RPBE//rev-vdW-DF2 run on reaction Ir(EtCp)(cod)* → Ir(cyclo[CCH2CH2CHCHCH2CH2CH])(EtCp)* + H* on Ir(111) precovered with 7.4 O per nm², 1.61 nm² cell, cod: 1,5-cyclooctadiene (remark: it binds differently on the clean surface) finished: transition-state destabilization relative to the clean surface, both energies referenced to the gas (positive = less stable) = 0.74 eV
HSE06 run on alpha-Si3N4 [P31c], Hf on Si's site, on the 6c site with 4 N neighbours at a mean 1.74 Å (remark: spin-orbit coupling matters here, and is left out; less sure for a partly filled d or f shell; a charge may not be stable; the carriers may be the host's own; the host's gap may be too narrow) finished: E(-1/-2) - E_VBM = 5.49 eV, E_CBM - E(-1/-2) = 0.64 eV, E(-2/-3) - E_VBM = 5.56 eV, E_CBM - E(-2/-3) = 0.57 eV, E(-3/-4) - E_VBM = 5.64 eV, E_CBM - E(-3/-4) = 0.49 eV
ωB97M-V/C-PCM//B3LYP-D4 run on Ge–H bond-breaking reaction of SiGe with HF in aqueous media (cluster model: Ge(GeH3)2(SiH3)–H), direct reaction in 1 M etchant without forming an adduct, 3 extra explicit solvent waters (remark: this method missed its lab check; the change with temperature is unreliable; ωB97M-V's barriers for Ge and SiGe are far above those from measured etch rates) finished: log10(k_Eyring/s⁻¹) per bond at 80 °C with 1 mol/L etchant = -13.9
transition-state theory on ωB97M-V//r2SCAN+rVV10 run on methylated a-SiO2 slab modeling SiOCH, bearing 2.8 Si-CH3 groups and 1.4 OH groups per nm², reaction O-H* + SiH3(NSi2H6) → O-SiH3* + disilazane, cell footprint 1.45 nm², gas pressure set to 10 Pa (remark: r2SCAN+rVV10 missed its lab check on sticking probabilities; one patch of a glass that a learned potential made; the slab may have a lower form) finished: Arrhenius Ea of the reaction from the adsorbed state at 250 °C = 1.01 eV, log10 of the first-order rate constant for reaction of the adsorbed species, in s⁻¹, at 250 °C = 1.5, log10 of the rate constant of the reverse reaction in s⁻¹ at 250 °C = -2.4, lg of the reactive collision probability at the surface at 250 °C = -10.2